Computed values

Compound & Symmetry & Method & E$_{form}$ [eV/atom] \\
\hline
Cu3Cr8SnS16 & R3m & r²SCAN & -0.90 \\